{"compound": "Si substituting for Hf at the 180° domain wall on (010) in ferroelectric orthorhombic (Pca2_1) Hf₀.₅Zr₀.₅O₂", "system": "with the tetragonal pattern kept and the polar layers in register, cations ordered in planes that alternate along c, at +1% biaxial strain across the polar axis, charge 0, defect at (0, 0, 0) of the non-polar parent's cell, one defect per 53 Å² of wall, wall moving with oxygen staying in its cation tetrahedron", "method": "HSE06 on r2SCAN+rVV10 geometries", "remark": "not checked against measurements; the defect partly reverses its neighbours; the wall slides freely from some places", "highest overall energy barrier for domain-wall motion past the defect in the easier direction [eV]": 0.901, "highest overall energy barrier for domain-wall motion past the defect in the harder direction [eV]": 0.902}
{"compound": "uncovered monoclinic WO₃ (001)", "system": "etch step HF(g) → F (on 1 W) + H (on 1 O) (HF splitting its H-F bond, starting over W and O), cell area 1.08 nm²", "method": "RPBE//r2SCAN+rVV10", "remark": "not checked against measurements", "ΔE_ads before reaction (negative if bound) [eV]": -0.12, "reaction energy from the separated reactants to the product [eV]": 0.33}
{"compound": "cerium-doped Hf₀.₅Zr₀.₅O₂ in the polar Pca2_1 phase, Ce on 12.5% of cation sites", "system": "stress-free cell, one SQS of composition Hf₁₄Zr₁₄Ce₄O₆₄, uniform +P to -P reversal, polar ↔ spacer layers", "method": "r2SCAN+rVV10", "mean anion–cation relative displacement [Å]": 0.536, "effective charge of an anion over its travel [e]": -1.94}
{"compound": "monoclinic Ga₂O₃", "system": "Naᵢ, dopant-favourable growth limit, μ_Na − μ_Na(elemental) = -1.34 eV", "method": "r2SCAN with HSE06 band edges + a hydrogenic model with r2SCAN's band mass", "remark": "a lower state may be missing; not checked against measurements", "formation energy at the VBM for charge state 0 [eV]": 3.62}